compound, symmetry, method, heat of formation [eV atom⁻¹]
La5Ge2Bi2, Cmce, r2SCAN+rVV10, -1.07
Ca2FeN2, C2/m, r2SCAN meta-GGA, -0.91
Ca3MgO4, Pm-3m, HSE06 hybrid DFT, -2.84
RbZn2(BO3)Cl2, R32, HSE06 hybrid DFT, -1.98